DFT results

| Compound | Theory | Bulk modulus [GPa] |
|---|---|---|
| half-Heusler LiAlGe | GGA-PBEsol | 60 |